Simulation summary

formula	symmetry	functional	density of states at the Fermi energy including spin-orbit interaction [per eV per atom]	E_coh (SOC) [eV/atom]
Ta2VFe3	P63/mmc	r2SCAN	0.59	5.72